Compound	Space group	System	Method	Remark	Result
Hf3InB	#221	-	r2SCAN	metallic, and in good metals electrons carry most of the heat	B/G 1.38; longitudinal speed of sound 4.77 km s⁻¹; transverse elastic wave velocity vt 2.89 km s⁻¹; mean sound velocity vm 3.20 km s⁻¹; Debye temperature (ΘD) 355 K; minimum lattice contribution to the thermal conductivity 0.82 W/(m K)
Ca8NiAu2	#12	-	r2SCAN	-	nickel electric field gradient (Vzz) -1.87 ×10²¹ V/m²; electric field gradient asymmetry η at the nickel nucleus 0.59; Ni NQCC (absolute value) 7.34 MHz; highest zero-field quadrupole resonance frequency of the Ni nuclei 3.87 MHz
Ba5Sn2Sb6	Pbam	119Sn Mössbauer spectrum	r²SCAN+rVV10	-	Sn Mössbauer shift δ (w.r.t. CaSnO3 or SnO2) 1.94 mm/s; Sn quadrupole splitting 0.39 mm/s; tin electric field gradient (Vzz) -4.50 ×10²¹ V/m²; electric field gradient asymmetry η at the tin nucleus 0.59
YSc5Ru4	#123	-	r2SCAN	-	unscreened Drude plasma energy 4.55 eV; lowest of the three principal unscreened plasma energies 4.20 eV; energy of the lowest plasmon mode 11.51 eV; total solar absorptance of an opaque surface 43 %; luminous transmittance of a 10 nm thick film 32 %; width of the hyperbolic frequency range 0.00 eV
Fr2MnH5	I4mm	-	r2SCAN	-	electron DOS effective mass 2.0 m₀; conduction band effective density of states Nc at room temperature 6.9e+19 cm⁻³; energy offset of the next same-spin conduction band 0.05 eV; hole effective mass 9.8 m₀; density of states effective mass of holes 8.3 m₀; 300 K effective density of valence-band states NV 6e+20 cm⁻³
Nb14VGa	#123	-	r2SCAN	-	magnetic moment 0.00 μB per atom
CmSeCl	#62	-	HSE06	-	calculated bandgap energy 2.21 eV
Zr3Co2RuGa3	P-62m	-	r2SCAN	-	minimum Co–Ga interatomic distance 2.58 Å; minimum Ru–Ga interatomic distance 2.58 Å; minimum Zr–Co interatomic distance 2.73 Å
Sc8TiGa2	#12	-	r2SCAN	-	g(EF) 0.87 per eV per atom
samarium nitride	#225	-	r²SCAN shifted to the HSE06 gap	4f levels left out	zero-frequency electronic refractive index 3.44; optical permittivity ε_opt 11.8; n at 589 nm 2.76; E_onset (direct absorption, α = 1/μm) 0.88 eV; calculated absorption onset relative to the band gap 0.23 eV; E_onset (direct absorption, α = 10/μm) 0.97 eV
NaLiY2Te4	#10	-	r²SCAN+rVV10 shifted to the HSE06 gap	-	calculated absorption onset relative to the band gap 1.07 eV; E_onset (direct absorption, α = 10/μm) 2.94 eV; α_direct at λ = 589 nm 0.00 per μm; theoretical maximum power conversion efficiency of a 0.5 μm thick solar cell from direct absorption 4.0 %
LaRh2Si2N	I4/mmm	-	r2SCAN	-	K0 178 GPa